| crystal | space group | method | elastic constant C46 [GPa] |
|---|---|---|---|
| Ba2Ag | C2/m, monoclinic | r²SCAN | -1.2 |